DFT results

r²SCAN gives tetragonal Y3Zn in P4/mmm, no. 123 an intrinsic resistivity at 300 K of 94.9 μΩ-cm.